At the PBEsol level, magnesium substituting for vanadium (site 1 of 3) in TiV3O6 [R3m, #160] (1 out of 9) shows a DOS within ~0.4 eV of EF of 0.372 states/eV per atom and a largest atomic spin magnetic moment of 1.051 μB. At the optB88-vdW+U level, 2Ha-TaSe2 shows a DOS within ~0.4 eV of EF of 0.686 states/eV per atom. According to r2SCAN, platinum substituting for gold in Au2Cu3 [P4/m, #83] (1 out of 12) has a DOS within ~0.4 eV of EF of 0.264 states/eV per atom. At the r2SCAN level, a neutral nickel monovacancy in VNi2Zn [P4/mmm, #123] (32-atom supercell) shows a DOS within ~0.4 eV of EF of 0.703 states/eV per atom. According to r2SCAN, tantalum substituting for yttrium in tetragonal YC2 [I4/mmm, #139] (1 out of 8) has a DOS within ~0.4 eV of EF of 0.249 states/eV per atom. According to HSE06, rhenium substituting for gold in NbAu2 [P6/mmm, #191] (8.33% Re-doped) has a DOS within ~0.4 eV of EF of 0.410 states/eV per atom. According to PBEsol, platinum substituting for nickel in PdNiGe [P4/nmm, #129] (1 out of 8) has a DOS within ~0.4 eV of EF of 0.228 states/eV per atom. According to LDA, a neutral hafnium-on-indium antisite (next to 4 Hf, 2 In and 6 Ti) in Hf2Ti4In3 [C2/m, #12] (27-atom supercell) has a DOS within ~0.4 eV of EF of 1.107 states/eV per atom. According to r2SCAN, chlorine substituting for oxygen (3-fold site) in Mn5O8 [R-3m, #166] (1 out of 16) (remark: doubtful: the cells may differ in a second way, such as a distortion that only some of them made, so their differences needn't come from the stated change) has a DOS within ~0.4 eV of EF of 0.298 states/eV per atom, a spin polarization near the Fermi level of 66.49 % and a net μ_spin per cell of 38.99 μB. At the r²SCAN+SOC level, VRh6Al [P4/mmm, #123] shows a DOS within ~0.4 eV of EF of 0.780 states/eV per atom. According to r2SCAN, calcium substituting for palladium (site 2 of 2) in TiAl3-type Pd3In [I4/mmm, #139] (1 out of 24) has a DOS within ~0.4 eV of EF of 0.383 states/eV per atom. According to LDA, In substituting for Al in γ′-Ni3Al [Pm-3m] (25% In) has a DOS within ~0.4 eV of EF of 1.115 states/eV per atom, a spin polarization near the Fermi level of -17.60 %, a net μ_spin per cell of 2.025 μB and a largest atomic spin magnetic moment of 0.184 μB. According to HSE12s, Zr2BTe [P63/mmc, #194] has a DOS within ~0.4 eV of EF of 0.369 states/eV per atom. According to HSE06, a neutral copper monovacancy (11-fold site) in Cu5SnAs [P4/mmm, #123] (28-atom supercell) has a DOS within ~0.4 eV of EF of 0.239 states/eV per atom. At the LAK level, Pd9AuSn2 [P4/mmm, #123] shows a DOS within ~0.4 eV of EF of 0.694 states/eV per atom. According to PBEsol, P substituting for N (next to 2 Hf, 3 Sc and 1 Zr) in Sc4Hf3ZrN8 [R-3m] (1 in 16) has a DOS within ~0.4 eV of EF of 0.233 states/eV per atom.